DFT-HSE06 gives a F-on-C substitution next to a vanadium-on-Si substitution in 4H-silicon carbide (space group P6₃mc) (4H polytype, charge +3, spin 1/2, on the quasi-cubic site of C and the quasi-cubic site of Si, about C1 symmetry, nucleus: V with 4 C at 1.89 to 2.18 Å and 3 Si at 2.56 to 2.62 Å, part of the defect and with the most spin) (remark: transition-metal guests' couplings missed their lab check; the orbital term is left out, and may be large) a smallest-magnitude principal value of the ⁵¹V hyperfine tensor of 17.3 MHz, an A(⁵¹V) principal value (second largest in magnitude) of -54.2 MHz, a largest-magnitude principal value of the ⁵¹V hyperfine tensor of -288 MHz and an isotropic hyperfine coupling of vanadium-51 due to core polarisation of -238 MHz.
DFT-HSE06 gives a vanadium-on-Ga substitution in monoclinic gallium(III) oxide (charge 0, spin 1, on the Ga site with 6 O at a mean 2.00 Å, about Cs symmetry, nucleus: V with 6 O at 1.95 to 2.09 Å, part of the defect and with the most spin) (remark: transition-metal guests' couplings missed their lab check; the orbital term is left out, and may be large) a smallest-magnitude principal value of the ⁵¹V hyperfine tensor of -59.9 MHz, an A(⁵¹V) principal value (second largest in magnitude) of -143 MHz, a largest-magnitude principal value of the ⁵¹V hyperfine tensor of -174 MHz and an isotropic hyperfine coupling of vanadium-51 due to core polarisation of -239 MHz.